First-principles data

PbHgSe2 in I-42d, on the lattice of CdHgSe2 by evGW0@r2SCAN -> theoretical band gap 1.37 eV
MgPb3S2SeTe in I4mm, No. 107 by TPSS -> volume 28.2 Å³ per atom
Mn2C in Pnnm, No. 58, spins up-up-down-down by HSE12 -> net magnetic moment 0.00 μB per atom
NaTiS2 in P-3m1, at 10 GPa by AM05 -> density of states within about 0.2 eV of the Fermi level 0.458 states/eV per atom, mean Fermi velocity 4.044 10⁵ m/s
AgAlO2 in R-3m, No. 166, on the lattice of AgGaO2 by DFT-PBEsol -> elastic constant C33 369.3 GPa, elastic constant C44 28.82 GPa, Poisson's ratio (Hill average) 0.279, longitudinal speed of sound in a polycrystal 5.809 km/s, transverse speed of sound in a polycrystal 3.215 km/s, elastic Debye temperature 466.7 K
WPt2S4Te2 in C2/m, No. 12 by PET-OMat-S (machine-learned potential) (remark: without LO-TO splitting) -> highest zone-center phonon frequency 317 cm⁻¹
CsRb2MnO4 in I-42m, No. 121 by LAK -> theoretical band gap 2.13 eV
La2BiTe in Cmme, No. 67 by PET-MAD-S 1.6 (machine-learned potential) -> volume 35.5 Å³ per atom